Compound	Space group	System	Method	Remark	Result
NbV2In	P4/mmm	-	RPA@r2SCAN	-	ΔH_mix relative to Nb3In (P4/mmm) and V3In (P4/mmm) 8.414 meV atom⁻¹
tetragonal CaIr2SiGe	I4mm	-	vdW-DF-cx	-	enthalpy of formation -0.80 eV per atom
RbAlBr5Cl	P1	-	PBEsol	doubtful	hole effective mass (harmonic mean over directions) 5.205 mₑ
rhombohedral CaCd2Zn2Se5	R3m	-	PET-OMAD-S (machine-learned potential)	-	enthalpy of formation -0.79 eV per atom
trigonal Ca3S2Se	P-3m1	-2.4% biaxial strain parallel to (10-10)	r²SCAN	-	c 9.782 Å; D_calc 3.116 g/cm^3; mean nearest-neighbour distance 2.836 Å; shortest Se nearest-neighbour distance 2.896 Å; maximum first-shell bond length around selenium 2.926 Å; lattice strain Δd/d_0 of the (10-10) planes 1.522 %
MgCu2SnSeTe3	Cm	-	LDA	doubtful: the gap is so narrow that the bands may be crossed or inverted	theoretical direct gap E_g,dir 0.058 eV
tetragonal MgHgTe2	I-42d	under an applied pressure of 3 GPa	EV93	-	orientationally averaged electronic relative permittivity ε_r,∞ 7.556; mean long-wavelength refractive index 2.749
tetragonal PtNi4Al5	P4/mmm	-	rSCAN	-	volume 12.2 Å³ per atom
tetragonal NaLiGa2Se4	I-4	-	PET-OMAD-S+D3(BJ) (machine-learned potential)	-	enthalpy of formation -0.80 eV per atom
orthorhombic Ca2InNi2	Immm	-	HSE06	-	volume 21.2 Å³ per atom
orthorhombic BTe	Fmm2	-	SevenNet-0+D3(BJ) (machine-learned potential)	doubtful: it relaxed to a cell whose proportions differ from the given one's by over 8%	volume 19.2 Å³ per atom
monoclinic In2AlGaAs2Sb2	Pm	-1.5% biaxial strain parallel to (001)	PBEsol	without LO-TO splitting	ω_max(Γ) 330 1/cm
cubic VRuIrGa	F-43m	-	r²SCAN	-	volume 13.6 Å³ per atom
cubic CaLiLuIn	F-43m	-	PBEsol	-	elastic stiffness constant C44 40.94 GPa; Poisson's ratio (Hill) 0.227; speed of sound (longitudinal, polycrystalline) 3.785 km/s; transverse elastic wave velocity in the polycrystal 2.251 km/s; θ_D from the mean sound velocity 253.2 K
tetragonal Al2CO	P-4m2	-	PBEsol	-	elastic stiffness constant C13 123.7 GPa; elastic stiffness constant C33 160.0 GPa; elastic stiffness constant C44 133.4 GPa; Poisson's ratio (Hill) 0.253; speed of sound (longitudinal, polycrystalline) 9.543 km/s; transverse elastic wave velocity in the polycrystal 5.486 km/s
ilmenite-type NaMnCl3	-	+1.5% biaxial strain parallel to (11-20)	PBEsol	-	theoretical band gap 2.04 eV
tetragonal Al2GeSe	I-42d	+3% (001) biaxial strain, out-of-plane dimension fixed	HSE06	-	theoretical direct gap E_g,dir 1.857 eV
Pt2Cd	P-3m1	-	PBEsol	-	ρ_ph(300 K) in the ab plane 4.855 μΩ·cm; c-axis resistivity due to electron-phonon scattering at room temperature 11.70 μΩ·cm; electron-phonon coupling strength λ 0.205; electron mean free path at room temperature 16.39 nm
trigonal MgSnF6	P312	-	HSE06	-	effective mass of electrons 0.61 mₑ
trigonal CsInRuH6	P312	-	r²SCAN	-	wavenumber of the lowest-lying optical phonon at the Brillouin zone centre (negative if imaginary) 36.58 1/cm; orientationally averaged electronic relative permittivity ε_r,∞ 4.222; mean long-wavelength refractive index 2.055; birefringence (n_e − n_o) -0.364
orthorhombic Fr2AgBiBr3Cl3	Fmm2	-	PET-MAD-S 1.6 (machine-learned potential)	doubtful: the cell and its end members may not have kept one structure	ΔH_mix relative to Fr2AgBiCl6 (Fm-3m) and Fr2AgBiBr6 (Fm-3m) 5.812 meV atom⁻¹
tetragonal YNiHgGe2	I-4m2	+0.75% biaxial strain parallel to (001)	LDA	-	electronic DOS in a window of about ±0.2 eV centered on the Fermi energy 0.249 states/eV per atom; strain energy 0.870 meV atom⁻¹; direction-averaged in-plane stress σ_ip (positive for tension) 1.013 GPa
orthorhombic NbMoGe2Si2	Amm2	-	SevenNet-l3i5 (machine-learned potential)	-	polycrystalline shear modulus in the Voigt-Reuss-Hill approximation 84.49 GPa; E_Hill 218.9 GPa; Poisson's ratio (Hill) 0.295; speed of sound (longitudinal, polycrystalline) 6.337 km/s; transverse elastic wave velocity in the polycrystal 3.416 km/s; θ_D from the mean sound velocity 461.2 K
orthorhombic HfSnO4	Pmmm	-	r²SCAN	-	polycrystalline shear modulus in the Voigt-Reuss-Hill approximation 105.2 GPa; E_Hill 272.4 GPa; Poisson's ratio (Hill) 0.294; speed of sound (longitudinal, polycrystalline) 6.662 km/s; transverse elastic wave velocity in the polycrystal 3.596 km/s